Computed values

SmZnPO (space group R-3m)
functional: HSE06
remark: 4f levels left out
calculated min. direct gap: 2.19 eV
calculated band gap in the presence of spin-orbit coupling: 1.99 eV

Ca<sub>3</sub>Sn<sub>2</sub>O<sub>7</sub> (space group Cmc2<sub>1</sub>)
functional: HSE06
calculated min. direct gap: 4.52 eV
calculated band gap in the presence of spin-orbit coupling: 4.50 eV
density ρ: 5.00 g/cm^3
decomposition energy (negative if stable): 22 meV/atom

ordered AlSb<sub>0.25</sub>As<sub>0.75</sub> (space group P-43m)
functional: HSE06
calculated min. direct gap: 1.36 eV

Y<sub>3</sub>AlS<sub>6</sub> (space group Cmc2<sub>1</sub>)
functional: HSE06
calculated min. direct gap: 3.21 eV